First-principles data

formula  space group  method  bulk modulus [GPa]  experimental value
ZrTa2C3  #164  r2SCAN meta-GGA  301  -
disodium peroxide (Na2O2)  #189  GGA-PBEsol  53  -
germanium (Ge)  #178  r2SCAN+rVV10  67  Ge (diamond, Fd-3m): bulk modulus 75 GPa (300 K)
niobium diphosphide (NbP2)  #12  r2SCAN meta-GGA  160  -
Re2FeNi12Ir8B6  #225  r2SCAN meta-GGA  287  -
Al2GeO4  #40  r2SCAN meta-GGA  61  -
CaYGaGeO6  #88  r2SCAN+rVV10  142  -
Au2TeO6  #14  r2SCAN+D4  113  -
Ba2Sr2HfZr3O12  P21/c  r2SCAN meta-GGA  160  -
GeSi4C5  P63mc  r2SCAN+rVV10  223  -
Y3Pd2  R-3  r2SCAN meta-GGA  71  -
InRh12Sb10Se13  #143  r2SCAN+rVV10  127  -
Nb20Ir3Ga7  #6  r2SCAN meta-GGA  192  -
Ca4Ir7Ge6  #229  r2SCAN meta-GGA  140  -
Rh2Hf3O9  #15  r2SCAN meta-GGA  200  -
Zr36Au17C18S  #187  r2SCAN meta-GGA  155  -
Hf2Zr3TaC3N3  #10  GGA-PBEsol  275  -
Rb2SrSb4O12  #148  r2SCAN+rVV10  88  -
Mg2MoN3  #12  r2SCAN meta-GGA  185  -
Ag3MgAlSiO6  #188  r2SCAN meta-GGA  166  -
Cd2(OH)2ClF  #26  r2SCAN+rVV10  37  -
Ag2CdSnSeS3  #8  r2SCAN+rVV10  57  -
cobalt monoboride (CoB)  #62  r2SCAN meta-GGA  326  -
ThHf2N2  R-3m  r2SCAN meta-GGA  173  -